| Crystal | Space group | System | Method | Remark | Result |
|---|---|---|---|---|---|
| PtSe2O8 | C2/m, No. 12 | - | hybrid DFT (HSE06) | - | computed band gap 3.62 eV |
| ErAsO4 | I41/a | - | r2SCANh | - | volume 11.4 Å³/atom |
| TiTaCu5Pt | Pmm2, No. 25 | under biaxial strain of -3.6% in the (001) plane, other dimensions fixed | DFT (r2SCAN) | - | density of states within about 0.2 eV of the Fermi level 0.606 states/eV per atom; mean in-plane stress, positive in tension -16.41 GPa |
| MgCd2SSe2 | P3m1, No. 156 | - | evGW0@r2SCAN | - | computed band gap 1.22 eV |
| MgHf3N | Pm-3m, No. 221 | - | DFT (r2SCAN) | - | density of states within about 0.2 eV of the Fermi level 0.550 states/eV per atom; shear modulus (Hill average) 65.56 GPa; Young's modulus (Hill average) 171.4 GPa; elastic constant C11 233.0 GPa; elastic constant C12 105.4 GPa; elastic constant C44 66.76 GPa |
| Rb2UBr6 | Fm-3m, No. 225 | +3% biaxial strain parallel to (001) | DFT-PBEsol | - | magnetic moment 0.22 μB/atom |
| ZrMnZn3Hg | R3m, No. 160 | +0.8% [0001] uniaxial strain | hybrid DFT (HSE06) | - | magnetic moment 0.30 μB/atom |
| cobalt phosphoselenide | P21/c, No. 14 | under 6 GPa | hybrid DFT (HSE06) | - | longest distance from P to its first shell of neighbours 2.286 Å; change in volume -3.855 % |
| MnFe8Pt2Pd | Amm2, No. 38 | - | DFT-PBEsol | not the ground state | volume 12.5 Å³/atom |
| Sr2ScInTe4 | P2/m | - | DFT (LDA) | doubtful: it includes the strain energy of another functional's geometry | formation energy -1.19 eV/atom |
| lead zirconate | Amm2, No. 38 | +1.5% [001] uniaxial strain, lateral dimensions fixed | hybrid DFT (HSE06) | - | computed band gap 3.71 eV |
| RuPtCu2Al2 | Fmm2, No. 42 | in the unit cell of RuCoCu2Al2 | DFT-PBEsol | - | density of states within about 0.2 eV of the Fermi level 0.596 states/eV per atom |